DFT results

ZrTe7Se8O32 (P1) by r²SCANh -> net spin moment 0.0 μB/atom
Mo$_2$Ge$_2$C (P6$_3$/mmc, No. 194) by r²SCAN -> bulk modulus B$_0$ 178 GPa
CuCdVO$_4$ (Cmcm, No. 63) by DD-RSH-CAM with spin-orbit coupling -> computed lowest direct band-to-band transition energy minus band gap in DD-RSH-CAM 0.08 eV
MoZn3 (Pm-3m), (111) surface by r²SCAN -> WF 4.6 eV